{"compound": "orthorhombic Pb2CdS3", "space_group": "#44", "method": "hybrid DFT (HSE06)", "calculated minimum direct band gap [eV]": 1.53, "calculated band gap including spin-orbit coupling [eV]": 0.92, "calculated direct band gap with SOC [eV]": 1.09}
{"compound": "ScSeBr", "space_group": "Pmmn", "method": "hybrid DFT (HSE06)", "calculated minimum direct band gap [eV]": 2.41, "calculated band gap including spin-orbit coupling [eV]": 2.29}
{"compound": "monoclinic ZnIrCl6", "space_group": "#5", "method": "hybrid DFT (HSE06)", "calculated minimum direct band gap [eV]": 0.83}
{"compound": "tetragonal gallium arsenide", "space_group": "#136", "method": "hybrid DFT (HSE06)", "calculated minimum direct band gap [eV]": 1.49, "calculated band gap including spin-orbit coupling [eV]": 1.26, "experiment": "GaAs (cubic, F-43m): band gap 1.42 eV (direct); GaAs (zincblende, F-43m): band gap 1.4 eV"}
{"compound": "MgAl2Te4", "space_group": "I-42m", "method": "hybrid DFT (HSE06)", "calculated minimum direct band gap [eV]": 2.29, "calculated band gap including spin-orbit coupling [eV]": 2.02, "calculated direct band gap with SOC [eV]": 2.02}
{"compound": "orthorhombic Cs4Ag2BiSb", "space_group": "#38", "method": "hybrid DFT (HSE06)", "calculated minimum direct band gap [eV]": 1.68, "calculated band gap including spin-orbit coupling [eV]": 1.46, "calculated direct band gap with SOC [eV]": 1.58}
{"compound": "monoclinic Cs2GeTe2S", "space_group": "#12", "method": "r2SCAN+rVV10", "calculated minimum direct band gap [eV]": 1.72, "calculated band gap including spin-orbit coupling [eV]": 1.62}
{"compound": "monoclinic C14H8N2", "space_group": "#14", "method": "hybrid DFT (HSE06)", "calculated minimum direct band gap [eV]": 3.06, "calculated band gap including spin-orbit coupling [eV]": 2.85}
{"compound": "monoclinic LiBiAs2O7", "space_group": "#5", "method": "hybrid DFT (HSE06)", "calculated minimum direct band gap [eV]": 4.54, "calculated band gap including spin-orbit coupling [eV]": 3.92, "calculated direct band gap with SOC [eV]": 4.04}
{"compound": "tetragonal Pr2Pd2O5", "space_group": "#84", "method": "hybrid DFT (HSE06)", "remark": "4f levels left out", "calculated minimum direct band gap [eV]": 2.98}
{"compound": "monoclinic UO2(HSO4)2", "space_group": "#14", "method": "hybrid DFT (HSE06)", "calculated minimum direct band gap [eV]": 4.86, "calculated band gap including spin-orbit coupling [eV]": 4.50, "calculated direct band gap with SOC [eV]": 4.50}
{"compound": "rhombohedral K4Au3I", "space_group": "#166", "method": "hybrid DFT (HSE06)", "calculated minimum direct band gap [eV]": 2.34, "calculated band gap including spin-orbit coupling [eV]": 1.15, "calculated direct band gap with SOC [eV]": 2.18}
{"compound": "C11H12O5", "space_group": "Cc", "method": "hybrid DFT (HSE06)", "calculated minimum direct band gap [eV]": 4.91, "calculated band gap including spin-orbit coupling [eV]": 4.83}
{"compound": "Ca2FeAl2Si3O13", "space_group": "P21/m", "method": "hybrid DFT (HSE06)", "calculated minimum direct band gap [eV]": 1.93}
{"compound": "hexagonal SrZr6O2F22", "space_group": "#186", "method": "DFT (r2SCAN)", "calculated minimum direct band gap [eV]": 5.50}
{"compound": "tetragonal CuZn2SbSe4", "space_group": "#121", "method": "hybrid DFT (HSE06)", "calculated minimum direct band gap [eV]": 1.65, "calculated band gap including spin-orbit coupling [eV]": 0.85, "calculated direct band gap with SOC [eV]": 1.50}
{"compound": "monoclinic Tl2TiSb2Se6", "space_group": "#12", "method": "hybrid DFT (HSE06)", "calculated minimum direct band gap [eV]": 1.05, "calculated band gap including spin-orbit coupling [eV]": 0.97, "calculated direct band gap with SOC [eV]": 1.01}
{"compound": "NiRh2S4", "space_group": "Fd-3m", "method": "hybrid DFT (HSE06)", "calculated minimum direct band gap [eV]": 0.66}
{"compound": "CuCoPtS4", "space_group": "Imma", "method": "hybrid DFT (HSE06)", "calculated minimum direct band gap [eV]": 1.83, "calculated band gap including spin-orbit coupling [eV]": 1.17, "calculated direct band gap with SOC [eV]": 1.83}
{"compound": "monoclinic K2CaNpTe4", "space_group": "#10", "method": "hybrid DFT (HSE06)", "calculated minimum direct band gap [eV]": 1.27}
{"compound": "triclinic KTiI3", "space_group": "#1", "method": "r2SCAN+U+rVV10", "calculated minimum direct band gap [eV]": 1.76, "calculated band gap including spin-orbit coupling [eV]": 1.74}
{"compound": "monoclinic PdAsO4", "space_group": "#8", "method": "hybrid DFT (HSE06)", "calculated minimum direct band gap [eV]": 1.37}
{"compound": "hexagonal CsGdO2", "space_group": "#194", "method": "hybrid DFT (HSE06)", "calculated minimum direct band gap [eV]": 4.20}
{"compound": "cubic LiRa2ReO6", "space_group": "#225", "method": "hybrid DFT (HSE06)", "calculated minimum direct band gap [eV]": 3.34, "calculated band gap including spin-orbit coupling [eV]": 3.30, "calculated direct band gap with SOC [eV]": 3.32}